Al2Ir3Y (P6/mmm, hexagonal) was studied in r²SCAN, where its minimum Ir–Al interatomic distance equals 2.49 Å and its minimum Y–Al interatomic distance equals 3.20 Å.

Hf4As3P (P-3m1, trigonal) was studied in r²SCAN, where its minimum Hf–P interatomic distance equals 2.57 Å and its minimum Hf–As interatomic distance equals 2.64 Å.

C18H3BF12 (Aea2) was studied in r2SCAN+rVV10, where its minimum C–H interatomic distance equals 1.08 Å, its minimum C–F interatomic distance equals 1.34 Å, its closest C–C contact distance equals 1.38 Å and its minimum C–B interatomic distance equals 1.56 Å.

SnNiBa (C2/m, monoclinic) was studied in r²SCAN, where its minimum Ni–Sn interatomic distance equals 2.52 Å and its minimum Ba–Ni interatomic distance equals 2.99 Å.

VPaCd2O6 (R3, rhombohedral) was studied in r²SCAN, where its minimum V–O interatomic distance equals 2.02 Å, its minimum Pa–O interatomic distance equals 2.17 Å and its minimum Cd–O interatomic distance equals 2.21 Å.

CeCaK2F8 (I-4m2, tetragonal) was studied in r²SCAN, where its minimum Ce–F interatomic distance equals 2.29 Å, its minimum Ca–F interatomic distance equals 2.42 Å and its minimum K–F interatomic distance equals 2.60 Å.

Within r²SCAN, PuRhHgO6 (P-31c, trigonal) is found to have a minimum Rh–O interatomic distance of 2.01 Å, a minimum Pu–O interatomic distance of 2.03 Å and a minimum Hg–O interatomic distance of 2.34 Å.

CrTi3B4 (Pmmm, orthorhombic) was studied in r²SCAN, where its closest B–B contact distance equals 1.76 Å, its minimum Cr–B interatomic distance equals 2.35 Å and its minimum Ti–B interatomic distance equals 2.35 Å.

Pd5AgZn6 (Cmmm) was studied in r²SCAN, where its minimum Pd–Zn interatomic distance equals 2.62 Å and its minimum Ag–Zn interatomic distance equals 2.70 Å.

Within r²SCAN, Pt3Pd4Mg3P2 (Cmmm, orthorhombic) is found to have a minimum Pt–P interatomic distance of 2.27 Å, a minimum Pd–P interatomic distance of 2.34 Å, a minimum Mg–Pd interatomic distance of 2.75 Å and a minimum Mg–Pt interatomic distance of 2.75 Å.

Within r2SCAN+U, K2Fe4Cm2O11 (Cmmm) is found to have a minimum Fe–O interatomic distance of 1.86 Å, a shortest Cm–O bond length of 2.48 Å and a minimum K–O interatomic distance of 2.74 Å.

Pt2BaAs2 (C2/m, monoclinic) was studied in r²SCAN, where its minimum Pt–As interatomic distance equals 2.50 Å and its minimum Ba–As interatomic distance equals 3.28 Å.

Mg3AuAl3Si2 (P-62m) was studied in r²SCAN, where its minimum Al–Si interatomic distance equals 2.54 Å, its minimum Au–Al interatomic distance equals 2.64 Å and its minimum Mg–Au interatomic distance equals 2.74 Å.

Within r²SCAN, Zn5Ca2Si3 (P4mm, tetragonal) is found to have a closest Si–Si contact distance of 2.35 Å, a minimum Zn–Si interatomic distance of 2.40 Å and a minimum Ca–Si interatomic distance of 3.13 Å.

Within r²SCAN, AlNiSi (F-43m, cubic) is found to have a minimum Ni–Al interatomic distance of 2.37 Å and a minimum Ni–Si interatomic distance of 2.37 Å.

CaRb2H2Cl2 (I4/mmm, tetragonal) was studied in r2SCAN+rVV10, where its minimum Ca–H interatomic distance equals 2.29 Å, its minimum Ca–Cl interatomic distance equals 2.72 Å and its minimum Rb–H interatomic distance equals 3.23 Å.

Within r²SCAN, Ag2La2Sr (P4/mbm, tetragonal) is found to have a closest Ag–Ag contact distance of 3.12 Å, a minimum La–Ag interatomic distance of 3.24 Å and a minimum Sr–Ag interatomic distance of 3.48 Å.

SrHI2 (C2/m) was studied in r2SCAN+rVV10, where its closest H–H contact distance equals 0.75 Å, its minimum H–I interatomic distance equals 3.09 Å and its minimum Sr–H interatomic distance equals 3.21 Å.

Ca2Ni3PtP4 (P-4m2) was studied in r²SCAN, where its minimum Ni–P interatomic distance equals 2.25 Å, its minimum Pt–P interatomic distance equals 2.41 Å and its minimum Ca–P interatomic distance equals 3.01 Å.

Within r²SCAN, HfFeIrSn (F-43m) is found to have a minimum Fe–Sn interatomic distance of 2.77 Å, a minimum Hf–Fe interatomic distance of 2.77 Å and a minimum Hf–Ir interatomic distance of 2.77 Å.

Within r2SCAN+U, Tutton salt K2Ni(SeO4)2·6H2O is found to have a minimum H–O interatomic distance of 0.98 Å, a minimum Se–O interatomic distance of 1.64 Å, a minimum Ni–O interatomic distance of 2.01 Å and a minimum K–O interatomic distance of 2.74 Å.

Within r²SCAN, Al6PdCa2 (P-3m1, trigonal) is found to have a minimum Pd–Al interatomic distance of 2.63 Å and a minimum Ca–Al interatomic distance of 3.14 Å.

BiMg2N (R-3m, rhombohedral) was studied in r²SCAN, where its minimum Mg–N interatomic distance equals 2.16 Å and its closest Bi–Bi contact distance equals 3.31 Å.

ScMn2Se3 (C2/m, monoclinic) was studied in r²SCAN, where its minimum Mn–Se interatomic distance equals 2.69 Å and its minimum Sc–Se interatomic distance equals 2.73 Å.

Within r²SCAN, Sn3Pd2Sr3 (C2/m, monoclinic) is found to have a minimum Pd–Sn interatomic distance of 2.67 Å, a minimum Sr–Pd interatomic distance of 2.92 Å and a minimum Sr–Sn interatomic distance of 3.41 Å.

Within r2SCAN+rVV10, C22H26Cd2N8O18 (P-1) is found to have a minimum Cd–O interatomic distance of 2.29 Å.

Within r²SCAN, IrRh4Ni5 (C2/m, monoclinic) is found to have a minimum Ni–Rh interatomic distance of 2.51 Å and a minimum Ni–Ir interatomic distance of 2.58 Å.

YbB2O4Cl (P-1, triclinic) was studied in r²SCAN, where its minimum B–O interatomic distance equals 1.33 Å, its minimum Yb–O interatomic distance equals 2.21 Å and its minimum Yb–Cl interatomic distance equals 2.68 Å.

Fr2HBr (R-3m, rhombohedral) was studied in r2SCAN+rVV10, where its minimum Fr–H interatomic distance equals 3.28 Å and its minimum Fr–Br interatomic distance equals 3.64 Å.

Na4Cu(P3O9)2·4H2O (P-1, triclinic) was studied in r2SCAN+U, where its minimum H–O interatomic distance equals 0.97 Å, its minimum P–O interatomic distance equals 1.48 Å, its minimum Cu–O interatomic distance equals 1.95 Å and its minimum Na–O interatomic distance equals 2.31 Å.

Ca5TeSe4 (I4/m, tetragonal) was studied in r2SCAN+rVV10, where its minimum Ca–Se interatomic distance equals 2.91 Å and its minimum Ca–Te interatomic distance equals 3.01 Å.

InIBr2 (P-1, triclinic) was studied in r2SCAN+rVV10, where its minimum In–Br interatomic distance equals 2.71 Å and its minimum In–I interatomic distance equals 2.89 Å.